First-principles data

Compound  System  Theory  off-centre shift of indium relative to the lattice site [Å]
zincblende GeSi  In substituting for Ge (In_Ge), ordered model, q = -1  r²SCAN  0.00